First-principles data

HSE06 ΔSCF on r2SCAN geometries gives an O atom (of a hydroxyl; neighbours Ga at 1.87 Å (which has 4 O), In at 2.21 Å (6 O); H at 0.991 Å; 0.99 Å from the defect) at interstitial H (charge +1; as a hydroxyl; nearest metals Ga at 2.4 Å, Ga at 2.5 Å, In at 2.5 Å, In at 2.6 Å and Zn at 3.3 Å) in a-InGaZnO4 (remark: a learned potential made the glass; without the cell's charged background, about 0.2 eV higher per unit of positive charge) a core-level O 1s binding-energy shift (relative to its element's mean in the defect-free film) of 1.49 eV.

PBEsol ΔSCF on r2SCAN geometries gives the Zr_Si–V_Si center in quartz (silicon(IV) oxide) in P3_221, No. 154 (charge 0, atom: O with 2 O at 1.44 to 1.48 Å and 1 Zr at 2.47 Å, part of the defect) (remark: such values missed their lab check; less sure, as charge may have moved towards the hole) a core-level O 1s binding-energy shift (relative to the perfect crystal) of 3.66 eV.